r2SCAN on HSE06 geometries gives the Ti$_{Si}$ defect in beta-Si$_3$N$_4$ (charge -2, spin 1, about Cs symmetry, nucleus: Si with 4 N at 1.64 to 1.77 Å, 2.97 Å from the atom with the most spin, mean of 2 alike) (remark: the isotropic part lacks core polarization) an isotropic HFCC of ²⁹Si of -8.34 MHz and an A$_{dip}$(²⁹Si) (A∥ = A$_{iso}$ + 2A_dip) of -0.96 MHz.

ωB97M-V//ωB97X-D3(BJ) predicts that the gas-phase dissociative electron attachment e⁻ + AlEt → Al + C2H5⁻ (remark: not checked against measurements) has a thermodynamic threshold (T = 0 K) of 3.06 eV.

HSE06 (relaxed in HSE06) + transition-state theory with r2SCAN prefactors gives interstitial H in amorphous In-Ga oxide (In:Ga = 1:5) (180-atom sample no. 3) (remark: a learned potential made the glass; the activation energy is too high, to judge by measurements) a log10 diffusion coefficient (cm²/s) of the defect with charge +1 at T = 100 °C of -22.5, a log10 diffusion coefficient (cm²/s) of the defect with charge +1 at T = 200 °C of -17.9, a log10 diffusion coefficient (cm²/s) of the defect with charge +1 at T = 300 °C of -14.9 and a log10 diffusion coefficient (cm²/s) of the defect with charge +1 at T = 400 °C of -12.7.

r2SCAN+rVV10 with PBEsol's Born charges and ε∞ gives the anatase polymorph of TiO$_2$ doped substitutionally with 1 Y (for Ti) and interstitially with 1 Li per 8 formula units (lowest-energy arrangement identified, zero stress, space group P1, ideal anatase setting with a ≤ b, monodomain, clamped (constant-strain) response at 0 K) (remark: this method missed its lab check; functionals give different space groups; seems to include a switch that may be irreversible; the cell is polar, so this may be a frozen ferroelectric's response) a relative permittivity ε$_r$ in the b direction from the D–E chord between ±1 MV/cm of 107, a polarisation response to a 1 MV/cm field along b, in the less polarisable sense of 6.10 μC/cm2, a b-axis energy storage density (ESD) at 1 MV/cm in the stiffer sense of 2.99 J/cm³, a b-axis polarization induced by a 1 MV/cm field of the softer polarity of 12.64 μC/cm2 and a charged energy density for a b-axis field of 1 MV/cm with the dielectrically softer polarity of 3.17 J/cm³.

HSE06-D3(BJ)//r2SCAN+rVV10 gives the reaction O-H* + SiH(NMe2)3 → O-SiH(NMe2)2* + HNMe2 (first ligand exchange) on hydroxylated monoclinic ZrO2(-111), with 4.5 bridging OH per nm² (1.33 nm² cell) (remark: not checked against measurements; a more strongly bound state lies off this path) a precursor-state adsorption energy before reaction (negative = bound) of -1.31 eV.

r2SCAN gives an In atom (bonded to 5 O at 2.10 to 2.19 Å) in InGaZnO$_4$ (amorphous, low density, 5.24 g/cm³) (quenched sample no. 5, free of defects) (remark: such values missed their lab check, which had only other elements; a learned potential made the glass) a ¹¹⁵In NQCC (C_Q) of -148 MHz and an asymmetry parameter of the nuclear quadrupole interaction of 0.89.

ωB97M-V//ωB97X-D3(BJ) gives the gas-phase dissociation SiMe2F → SiMe2 + F (remark: not checked against measurements) a bond dissociation energy at 0 K of 5.38 eV.

r2SCAN + Boltzmann transport with electron-phonon scattering predicts that half-Heusler NiMgSb (remark: this method missed its lab check on Hall coefficients for a constant mean free path) has a low-field ordinary Hall constant at 295 K (positive if hole-like) of 1.93 ×10⁻¹⁰ m³/C and a Hall mobility limited by electron-phonon scattering at T = 295 K of 23 cm2/V·s.